Computed values

At the HSE06 on r2SCAN geometries level, a Zn atom (bonded to 4 O; 3.09 Å from the defect) at an O vacancy holding one H (charge +1; as H on metal; the missing O was bonded to 1 In and 2 Zn; nearest metals Zn at 1.5 Å, Zn at 1.6 Å, In at 2.5 Å, Ga at 2.9 Å and Zn at 3.4 Å) in amorphous InGaZnO4 of low density (5.53 g/cm³) (remark: such values missed their lab check; a learned potential made the glass; the sign means little, as η is near 1) shows a ⁶⁷Zn NMR quadrupolar coupling parameter C_Q of -12.7 MHz.